{"formula": "PdNi2AgSn2", "sg": "Cmmm", "case": "ε_biax = +0.8% in the (100) plane", "xc": "hybrid DFT (HSE06)", "min. optical phonon freq. at Γ (imag. as negative) [cm⁻¹]": 19.65}
{"formula": "Lu2Sc4Bi3Te3", "sg": "C2/m", "xc": "PET-OMAD-S (machine-learned potential)", "formation energy per atom [eV atom⁻¹]": -0.93}
{"formula": "tantalum tetratelluride", "sg": "P4/mcc", "xc": "DFT (r2SCAN)", "min. optical phonon freq. at Γ (imag. as negative) [cm⁻¹]": 56.78}
{"formula": "Rb2K3AgO2Te", "sg": "Pmm2", "xc": "DFT (r2SCAN)", "formation energy per atom [eV atom⁻¹]": -1.13}
{"formula": "Pb2Sn2SeS2Te", "sg": "Cm", "xc": "HISS", "ΔH_mix relative to Pb2Sn2S3Te (Cm) and Pb2Sn2Se3Te (Cm) [meV per atom]": -1.166}
{"formula": "vanadium aluminum carbide", "sg": "R3m", "xc": "DFT-PBEsol", "remark": "without LO-TO splitting", "top zone-centre optical mode [cm⁻¹]": 726}
{"formula": "Ta2MoC2Si", "sg": "I4mm", "xc": "r2SCAN+SOC", "near-Fermi-level density of states (DOS, window half-width ≈ 0.2 eV) [states/eV per atom]": 0.457}
{"formula": "CdAlSbS", "sg": "R3m", "xc": "DFT-PBEsol", "B_0 [GPa]": 55}